Calculated properties

AgInCl2 [R-3m]
functional: PET-MAD-S 1.6 (machine-learned potential)
volume per atom: 26.0 Å^3/atom

ordered Hf0.25Zr0.75S2 [Amm2]
functional: DFT (PBEsol)
remark: doubtful
harmonic average of the effective mass of holes over crystal directions: 0.347 mₑ